Computed values

Q: What does r²SCAN give for monazite-type bismuth phosphate?
A: The density is 6.79 g/cm^3, the energy relative to competing phases is -88 meV/atom and the energy of cohesion is 4.93 eV per atom.
In experiments on BiPO4 (P21/m), the density is 6.323 g/cm³.

Task: estimate the r²SCAN result for ordered PbHg0.5Cd0.5F4 (space group #123).
Answer: density 7.95 g/cm^3, energy relative to competing phases 12 meV/atom and energy of cohesion 3.48 eV per atom

Task: estimate the r²SCAN+rVV10 result for potassium zirconate (space group #63).
Answer: density 3.41 g/cm^3 and energy of cohesion 5.45 eV per atom
Measurements on K2ZrO3 (Pnma) find a density of 3.3 g/cm³ (single crystal, X-ray density, X-ray diffraction).

Q: What does r²SCAN+rVV10 give for cristobalite-like germanium diselenide (space group #122)?
A: The density is 4.73 g/cm^3, the energy relative to competing phases is -38 meV/atom and the energy of cohesion is 3.46 eV per atom.
When GeSe2 (amorphous) is measured, the density is 4.16 g/cm³ (293 K). When GeSe2 (phase not stated) is measured, the cohesive energy is 3.14 eV per atom (heats of formation).

Task: estimate the r²SCAN result for Ca2Ge3Pt (space group #25).
Answer: density 6.10 g/cm^3, energy relative to competing phases 58 meV/atom, energy of cohesion 4.34 eV per atom and density of states at the Fermi level 0.37 per eV per atom

Task: estimate the r²SCAN+rVV10 result for As2CsPt2 (space group #139).
Answer: density 8.79 g/cm^3, energy of cohesion 4.31 eV per atom and density of states at the Fermi level 0.43 per eV per atom

Q: What does r²SCAN give for CaH5K3 (space group #127)?
A: The density is 1.46 g/cm^3, the energy relative to competing phases is 28 meV/atom and the energy of cohesion is 2.20 eV per atom.

Q: What does r²SCAN give for BBr2Pt2Sr2 (space group #139)?
A: The density is 7.28 g/cm^3, the energy relative to competing phases is 70 meV/atom, the energy of cohesion is 4.84 eV per atom and the density of states at the Fermi level is 0.18 per eV per atom.

Q: What does r²SCAN give for CuNaSe (space group #194)?
A: The density is 4.60 g/cm^3, the energy relative to competing phases is 25 meV/atom and the energy of cohesion is 3.23 eV per atom.

Q: What does r²SCAN give for BClEu2N2 (space group #166)?
A: The density is 5.31 g/cm^3, the energy relative to competing phases is -31 meV/atom, the energy of cohesion is 5.26 eV per atom and the density of states at the Fermi level is 0.04 per eV per atom.

Q: What does r²SCAN give for dizirconium carbide (space group #164)?
A: The density is 6.16 g/cm^3 and the energy of cohesion is 7.02 eV per atom.

Task: estimate the GGA-PBE result for Cr2Ge2Mg (space group #139).
Answer: density 5.47 g/cm^3, energy relative to competing phases 224 meV/atom, energy of cohesion 3.36 eV per atom and density of states at the Fermi level 0.57 per eV per atom

Task: estimate the r²SCAN result for NdRu3B2 (space group P6/mmm).
Answer: density 9.68 g/cm^3, energy relative to competing phases 38 meV/atom and density of states at the Fermi level 0.62 per eV per atom

Task: estimate the r²SCAN+rVV10 result for ordered YOI0.5Cl0.5 (space group #99).
Answer: density 5.02 g/cm^3, energy relative to competing phases 24 meV/atom and energy of cohesion 6.11 eV per atom

Q: What does r²SCAN give for As2CeCo2 (space group #139)?
A: The density is 8.17 g/cm^3, the energy relative to competing phases is 41 meV/atom, the energy of cohesion is 4.58 eV per atom and the density of states at the Fermi level is 0.62 per eV per atom.

Task: estimate the r²SCAN result for Li2MgO2 (space group #24).
Answer: density 2.35 g/cm^3 and energy of cohesion 4.37 eV per atom